Calculated properties

crystal & space group & system & theory & remark & result \\
\hline
Mo(110) (clean surface) & - & H2O adsorbed on a full inhibitor layer of ethanol (bound by EtOH → C2H5O* + ½ H2; 5.9 per nm²), slab cell with a surface area of 1.54 nm² & transition-state theory on rev-vdW-DF2//r2SCAN+rVV10 & r2SCAN+rVV10 missed its lab check on layers' densities and losses; includes a rearrangement of the surface; the reference surface relaxed to a lower form & Arrhenius Ea for molecular desorption at 250 °C 0.44 eV; base-10 logarithm of the rate constant for desorption of the intact molecule in s⁻¹ at 150 °C 11.6; base-10 logarithm of the rate constant for desorption of the intact molecule in s⁻¹ at 250 °C 12.6 \\
freestanding 2H-phase WSe2 monolayer with one Se atom replaced by W under 4% in-plane biaxial tension & - & - & r2SCAN+rVV10 + SOC & such values missed their lab check & (2+/+) thermodynamic transition level above the valence band edge -0.78 eV; (2+/+) thermodynamic transition level below the conduction band edge 1.74 eV; vacuum-referenced (+2/+1) charge transition level -6.04 eV; (+/0) thermodynamic transition level above the valence band edge 0.05 eV; (+/0) thermodynamic transition level below the conduction band edge 0.92 eV; vacuum-referenced (+1/0) charge transition level -5.21 eV \\
gas-phase ion-pair formation e⁻ + SbHMe2 → SbMe2⁺ + H⁻ + e⁻ & - & - & ωB97M-V//ωB97X-D3(BJ) & not checked against measurements & thermodynamic energy threshold E_thr at 0 K 9.50 eV \\
pristine TiN(100) & - & full inhibitor layer of 1,2-ethanedithiol (bound by ethanedithiol → C2H5S2* + ½ H2), 1.78 nm² surface unit cell, packing density 3.4 molecules/nm² & rev-vdW-DF2//r2SCAN+rVV10 & r2SCAN+rVV10 missed its lab check on layers' densities and losses & mean energy of reaction per molecule -1.80 eV; ΔE for re-adding the most weakly bound molecule to the layer -1.72 eV \\
freestanding polar orthorhombic (Pmn2_1) HfO2 (101) slab with 4 cation layers & - & planes indexed in a 3.4 Å × 5.1 Å × 3.8 Å cell, no surface passivation, +/− faces refer to the polarization as cleaved & r2SCAN+rVV10 & not checked against measurements; the film left that phase as it relaxed, and what it became depends on the search & cation layer 1–2 spacing (numbering from the +P face) 2.650 Å; cation layer 2–3 spacing (numbering from the +P face) 2.653 Å; cation layer 3–4 spacing (numbering from the +P face) 2.650 Å \\
bare NiAl(110) & - & Ga atom (in Cl2Ga; bonded to 2 Cl, and to 2 Ni of the surface) of reacted GaCl3 (split into Cl2Ga (on Al and Ni) and Cl (on Al and Ni)), coverage 1.08 per nm² & r2SCAN on r2SCAN+rVV10 geometries & other products may be lower & ground-state QTAIM charge of Ga 0.85 e; Bader charge of Ga with the core hole (hole charge included) 0.79 e; Bader electrons gained by the adsorbate upon core-hole creation (overestimates the charge transfer) 0.99 \\
•Ge≡Ge3 defect near the SiO2/Ge(001) interface & - & located in Ge, interface 1 at a distance of 0.7 Å & HISS & one site in one model; shallow levels aren't counted & preferred charge state for a Fermi level at the Ge valence-band edge 0.00 e; stable charge state with the Fermi level at the conduction band minimum of Ge -1 e \\
bare Co(0001) slab & - & surface Co atom (bonded to H and 9 Co; level with the adsorbate-free surface's top heavy atom; one of 2 alike) beside reacted PhSH (split into C6H5S (on Co) and H (on Co)), surface coverage 1.19 nm⁻² & RPBE ΔSCF on r2SCAN+rVV10 geometries & its lab check passed, but had no case like this; other products may be lower; about the mean of a spin-split line & Co 2p3/2 chemical shift referenced to the substrate's own Co 2p3/2 line -0.09 eV \\
Al in place of one Sc atom 4.9 Å below the Al/Sc-terminated Al3Sc(111) surface & - & - & BEEF-vdW on rescaled rev-vdW-DF2 geometries & the same calculation in rev-vdW-DF2 missed its lab check on pure metals & reaction energy ΔE for host + Al(s) → Al-substituted host + Sc(s) 2.59 eV \\
gas-phase DI channel e⁻ + MoFCl5 → 2e⁻ + MoFCl4⁺ + Cl & - & - & r2SCAN-D4//ωB97X-D3(BJ) & not checked against measurements & thermodynamic energy threshold E_thr at 0 K 10.75 eV \\
nitrogen–lead neutral-atom pair in isolation & - & lowest-energy state found, with respect to the isolated atoms & scalar-relativistic MP2 & not checked against measurements; lacks spin-orbit coupling, which matters here & potential energy of interaction with the atoms 0.8 Å apart 183.3 eV; potential energy of interaction with the atoms 0.9 Å apart 113.6 eV; potential energy of interaction with the atoms 1 Å apart 70.54 eV; potential energy of interaction with the atoms 1.1 Å apart 43.23 eV; potential energy of interaction with the atoms 1.2 Å apart 25.64 eV; potential energy of interaction with the atoms 1.3 Å apart 14.36 eV \\
CH2C(C)CH2* → CH2CC* + CH2* on Ru(10-11) & - & - & rev-vdW-DF2 & - & breaking C–C bond length in the transition state 1.99 Å; ν‡ (magnitude of the imaginary frequency, fixed slab) 434 1/cm; Bader charge on the adsorbate in the transition state (net) -0.99 e; ZPE correction to Ea,fwd -0.12 eV \\
Rh substituting for Al at the Σ3 (111)[1-10] symmetric tilt grain boundary in CsCl-type RhAl & - & one antisite atom per 0.61 nm² & RPBE & not checked against measurements; the fracture surfaces are metastable & ΔW_sep per antisite atom (Rice-Wang, negative for embrittlement), antisite atom in its lowest-energy site on either fracture surface -0.60 eV \\
neon–tin neutral-atom pair in isolation & - & lowest-energy state found, with respect to the isolated atoms & scalar-relativistic PBE0 & not checked against measurements & potential energy of interaction with the atoms 0.2 Å apart 9123.4 eV; potential energy of interaction with the atoms 0.25 Å apart 5611.9 eV; potential energy of interaction with the atoms 0.3 Å apart 3695.5 eV; potential energy of interaction with the atoms 0.35 Å apart 2577.0 eV; potential energy of interaction with the atoms 0.4 Å apart 1853.6 eV; potential energy of interaction with the atoms 0.45 Å apart 1344.6 eV \\
amorphous mixed oxide of indium, gallium and zinc in the atomic proportions 3:1:1 & - & O atom (bonded to 2 In, 1 Ga and 1 Zn; 2.89 Å from the defect) at interstitial H (charge +1; as a hydroxyl; nearest metals In at 2.6 Å, Zn at 2.7 Å, In at 2.7 Å, Ga at 2.7 Å and In at 2.8 Å) & LAK on r2SCAN geometries & such values missed their lab check; a learned potential made the glass; the sign means little, as η is near 1 & ¹⁷O C_Q 2.15 MHz \\
gas-phase reaction HfCp(NMe2)3 → HfCp(NMe2)2 + NMe2 & - & - & PBE0-D3(BJ) & not checked against measurements & bond dissociation enthalpy at 298 K 357.4 kJ mol⁻¹; ΔS of reaction at T = 298 K and p = 1 bar 200 J/(mol K) \\
W(110) (clean surface) & - & reaction Ta(NMe2)5 → Ta(NMe2)4* + NMe2* (Ta(NMe2)5 = pentakis(dimethylamido)tantalum) at a full inhibitor layer of butanethiol (bound by BuSH → C4H9* + S* + ½ H2; 2.7 per nm²), surface cell area 1.48 nm², p = 10 Pa & transition-state theory on r2SCAN+rVV10 & not checked against measurements; an unconfirmed saddle; the inhibitors move aside, over an unknown barrier; with estimated vibrations & Arrhenius activation energy of the reaction from the adsorbed state at 250 °C 2.06 eV; log10 of the prefactor of the reaction from the adsorbed state in s⁻¹ at 250 °C 9.6; log10 of the rate constant from the adsorbed state in s⁻¹ at 250 °C -10.3; log10 of the one-way (forward) rate per site in s⁻¹ at 250 °C, with no reverse reaction -17.7 \\
monoclinic Ca2Os3B5 & C2, No. 5 & structure optimized with r2SCAN, axes chosen so that a > c > b & r2SCAN + Boltzmann transport with a constant mean free path & not checked against measurements & orbital MR (B ⊥ I, Bλ = 100 T nm, three-axis average) 0.66 %; orbital MR (B ⊥ I, Bλ = 1000 T nm, three-axis average) 23 %; longitudinal Lorentz-force magnetoresistance Δρ/ρ0 (three-axis mean, B × mean free path = 100 T nm) 0.60 %; longitudinal Lorentz-force magnetoresistance Δρ/ρ0 (three-axis mean, B × mean free path = 1000 T nm) 26 % \\
substrate-free Hf0.5Zr0.5O2 film with a thickness of 6 cation layers, cut parallel to the (001) plane of the polar Pca21 crystal & - & [001] polar axis, Hf and Zr on alternating atomic planes, adsorption of 4 H2O per face plus transfer of 1 H⁺ from the positive to the negative face in each 26 Å² cell & one-shot HSE06 on r2SCAN+rVV10 orbitals and geometries & this method missed its lab check; some molecules are loosely bound and turn easily; sensitive to the arrangement of H; the k-mesh can miss a band edge & ionization energy from the bulk VBM at the positive polar surface 7.32 eV; ionisation potential from the bulk valence band maximum at the negatively polarised face 7.48 eV \\
N occupying the oxygen site in underdense a-InGaZnO4 (ρ = 5.53 g cm⁻³) & - & fourfold O site in the pristine host, with Ga at 1.88 Å and Zn at 1.96, 2.03 and 2.12 Å & HISS & a learned potential made the glass; not checked against measurements, and a related check on crystals missed; a single hole may be bound too weakly; one site in one model; includes a lasting rearrangement of the glass & effective electron–electron correlation energy U -0.56 eV \\
wurtzite zinc oxide & P63mc, No. 186 & vacant Zn site next to a F-on-O substitution, most stable geometry for each charge state & HSEsol & not checked against measurements & minimum principal component of the elastic dipole tensor for q = 0 (positive = expansive) 3.4 eV; median of the three elastic dipole tensor eigenvalues for the defect with charge 0 (positive when the crystal tends to expand) 3.8 eV; largest principal value of the elastic dipole tensor in charge state 0 (positive for lattice expansion) 5.5 eV \\
zinc-blende indium phosphide & - & Sb-on-In substitution, charge state +1, 1 unpaired electron, free-carrier scattering neglected, defect concentration 1 × 10²⁰ cm⁻³ & PBEsol (partly with r2SCAN force constants) + T-matrix and Boltzmann transport & the same calculation in r2SCAN missed its lab check on dopants that give free carriers; the defect's scattering is probably a little low; leaves out scattering by the defect's spin or reorientation; from a small supercell, whose images affect the defect strongly & lattice thermal conductivity at 300 K with a boundary scattering length of 20 nm 3.63 W/m-K; lattice thermal conductivity at 300 K with a boundary scattering length of 100 nm 7.49 W/m-K; lattice thermal conductivity at 300 K with a boundary scattering length of 1000 nm 13.0 W/m-K \\
amorphous SiO2 surface with OH at an areal density of 4.1 nm⁻² & - & surface O atom (bonded to Si, and to Al of the adsorbate; 0.4 Å below the adsorbate-free surface's top heavy atom) beside reacted Al(NMe2)3 (turned into C6H20AlN3 (with H2 from the slab, on O)), surface coverage 0.69 nm⁻² & PBEsol ΔSCF on r2SCAN+rVV10 geometries & its lab check passed, but had no case like this; one small patch, and a learned potential made the glass; the surface is metastable, as it has a lower form; other products may be lower & O 1s core-level binding energy (CLBE, from the surface's pre-adsorption vacuum level, aligned to one measured peak) 537.30 eV; O 1s chemical shift referenced to the substrate's own O 1s line -0.86 eV \\
amorphous mixed oxide of indium, gallium and zinc in the atomic proportions 4:2:3 & - & O atom (neighbours Ga at 1.84 Å (which has 4 O), Zn at 1.91 Å (4 O), In at 2.16 Å (5 O); 3.35 Å from the defect) at interstitial H (charge -1; as H on metal; nearest metals In at 1.8 Å, Zn at 2.3 Å, In at 2.8 Å, Zn at 3.0 Å and Zn at 3.1 Å) & DFT-r2SCAN & such values missed their lab check; a learned potential made the glass; usually not the lowest form at this charge & ¹⁷O C_Q -3.28 MHz; quadrupole asymmetry parameter η 0.52 \\